| formula | space group | system | method | remark | result |
|---|---|---|---|---|---|
| orthorhombic inverse perovskite Sr₃SiO | - | (001)-oriented surface, terminated by 2 Sr over Sr | r2SCAN+rVV10 | - | surface energy per unit area 0.78 J/m² |
| AgCuIn₂Se₄ | I4̄ | (001)-oriented surface, terminated by half a layer of Se over CuIn, from the bulk band edges | r2SCAN+rVV10 | - | EA 4.71 eV |
| gamma-Y₂Si₂O₇ | - | Al_Si, in the growth that favours it most | r2SCAN with HSE06 band edges | further charges may be stable | formation energy in the 0 charge state with the Fermi level at the valence band maximum 2.35 eV; formation energy in the -1 charge state with the Fermi level at the valence band maximum 3.52 eV |
| 2H-MoS₂ | - | V_S | r2SCAN+rVV10 with HSE06 band edges | The perfect crystal gains by a distortion that a defect or a carrier set off in another calculation, so it is probably unstable at 0 K, and these numbers are for the undistorted form | acceptor ionization energy (0/-1) 0.96 eV; E_c − ε(0/-1) 0.48 eV |
| AgSb₂F₁₂ | P1̄ | (100)-oriented surface, terminated by F over 2 F, from the bulk band edges | r2SCAN+rVV10 | - | E_vac − E_VBM 10.11 eV |
| CaCuSF | P4/nmm | Ca on Cu's site, in the growth that favours it most | r2SCAN with HSE06 band edges | - | formation energy with the Fermi level at midgap 3.65 eV |
| AgCuCdSnSe₄ | I4̄ | Sb_Sn | r2SCAN+rVV10 with HSE06 band edges | - | zero-phonon transition energy for hole capture by the q = 0 defect 0.45 eV; Franck–Condon shift for hole capture at charge 0 0.13 eV; mean phonon energy ħω for hole capture at q = 0 18 meV; lower bound to the Huang-Rhys S factor for hole capture at a centre in charge state 0 7.4; classical barrier ΔE_b for non-radiative hole capture in the 0 charge state 0.19 eV; peak photon energy emitted if hole capture by the 0 charge state is radiative 0.32 eV |
| K₃ZnH₅ | I4/mcm | (101)-oriented surface, terminated by half a layer of H over H and K, from the bulk band edges | r²SCAN | - | EA 0.72 eV |